Simulation summary

RuSi (Pm-3m), Ar migration by the interstitial mechanism, at rest Ar takes a site of Si and pushes that atom out / r2SCAN (remark: not checked against measurements; the small cell strains the interstitial, raising its energy; the small cell strains the saddle, raising its energy) / 3D migration energy barrier Em without zero-point correction 1.60 eV / migration energy for three-dimensional diffusion including zero-point energy 1.58 eV
Re (P63/mmc), N migration by the interstitial mechanism / RPBE on rescaled r²SCAN geometries (remark: the same calculation in r2SCAN missed its lab check on diffusivities) / 3D migration energy barrier Em without zero-point correction 1.82 eV / ZPE-corrected 3D migration barrier (ZPE from r2SCAN) 1.80 eV
titanium monoaluminide (P4/mmm), interstitial Cl (Cl_i) diffusion / r²SCAN+rVV10 on rescaled r²SCAN geometries (remark: not checked against measurements; run without spin, though r2SCAN would give the crystal moments) / 3D migration energy barrier Em without zero-point correction 1.72 eV / ZPE-corrected 3D migration barrier (ZPE from r2SCAN) 1.69 eV
AlTi2C (P63/mmc), interstitial Ar (Ar_i) diffusion, the diffusing argon pushes a host aluminum atom off its site and takes its place along the way / RPBE on rescaled r²SCAN geometries (remark: not checked against measurements; one hop wasn't confirmed by a DFT saddle, so a barrier may be higher; a lower path may have been missed) / 3D migration energy barrier Em without zero-point correction 5.62 eV / ZPE-corrected 3D migration barrier (ZPE from r2SCAN) 5.62 eV
aluminium (Fm-3m), interstitial P (P_i) diffusion / RPBE on rescaled r²SCAN geometries (remark: not checked against measurements; the barrier differs much at the rougher settings that chose the path) / 3D migration energy barrier Em without zero-point correction 0.10 eV / ZPE-corrected 3D migration barrier (ZPE from r2SCAN) 0.09 eV
moly disilicide (I4/mmm), interstitial Cl (Cl_i) diffusion, the diffusing chlorine pushes a host silicon atom off its site and takes its place along the way / PBEsol on rescaled r²SCAN geometries (remark: not checked against measurements) / 3D migration energy barrier Em without zero-point correction 1.75 eV / ZPE-corrected 3D migration barrier (ZPE from r2SCAN) 1.72 eV
titanium carbosilicide (P63/mmc), interstitial H (H_i) diffusion / RPBE on rescaled r²SCAN geometries (remark: not checked against measurements) / 3D migration energy barrier Em without zero-point correction 1.20 eV / ZPE-corrected 3D migration barrier (ZPE from r2SCAN) 1.35 eV
TiRu (Pm-3m), interstitial F (F_i) diffusion / PBEsol on rescaled r²SCAN geometries (remark: not checked against measurements) / 3D migration energy barrier Em without zero-point correction 0.56 eV / ZPE-corrected 3D migration barrier (ZPE from r2SCAN) 0.56 eV
titanium disilicide (Cmcm), interstitial P (P_i) diffusion, host Si pushed off its site and replaced by P in the relaxed initial state / RPBE on rescaled r²SCAN geometries (remark: not checked against measurements; the lowest interstitial has a host atom off its site, which may take a high barrier to reach; in the undisturbed crystal it would dissolve less, bind to vacancies more strongly and perhaps move faster; a lower path may have been missed; reaching this path from the most stable site may cost more) / 3D migration energy barrier Em without zero-point correction 1.29 eV / ZPE-corrected 3D migration barrier (ZPE from r2SCAN) 1.29 eV
Al3Ni2 (P-3m1), interstitial P (P_i) diffusion, host Al pushed off its site and replaced by P in the relaxed initial state / r2SCAN (remark: not checked against measurements) / 3D migration energy barrier Em without zero-point correction 2.85 eV / migration energy for three-dimensional diffusion including zero-point energy 2.83 eV
Ti2CN (I41/amd), O migration by the interstitial mechanism, at rest O takes a site of N and pushes that atom out / r2SCAN (remark: not checked against measurements; the lowest interstitial has a host atom off its site, which may take a high barrier to reach; in the undisturbed crystal it would dissolve less, bind to vacancies much more strongly and perhaps move faster; reaching this path from the most stable site may cost more) / 3D migration energy barrier Em without zero-point correction 1.79 eV / migration energy for three-dimensional diffusion including zero-point energy 1.80 eV
vanadium disilicide (P6222), interstitial O (O_i) diffusion / RPBE on rescaled r²SCAN geometries (remark: not checked against measurements; a lower path may have been missed) / 3D migration energy barrier Em without zero-point correction 0.64 eV / ZPE-corrected 3D migration barrier (ZPE from r2SCAN) 0.61 eV
titanium(IV) carbide (Fm-3m), interstitial Cl (Cl_i) diffusion, host C pushed off its site and replaced by Cl in the relaxed initial state / r²SCAN+rVV10 on rescaled r²SCAN geometries (remark: not checked against measurements; the lowest interstitial has a host atom off its site, which may take a high barrier to reach; the small cell strains the saddle, raising its energy; a lower path may have been missed) / 3D migration energy barrier Em without zero-point correction 6.18 eV / ZPE-corrected 3D migration barrier (ZPE from r2SCAN) 6.16 eV
ditantalum carbide (P-3m1), interstitial Cl (Cl_i) diffusion, host C pushed off its site and replaced by Cl in the relaxed initial state / RPBE on rescaled r²SCAN geometries (remark: not checked against measurements; the lowest interstitial has a host atom off its site, which may take a high barrier to reach; in the undisturbed crystal it would dissolve less, bind to vacancies more strongly and perhaps move faster; one hop wasn't confirmed by a DFT saddle, so a barrier may be higher; reaching this path from the most stable site may cost more) / 3D migration energy barrier Em without zero-point correction 3.54 eV / ZPE-corrected 3D migration barrier (ZPE from r2SCAN) 3.53 eV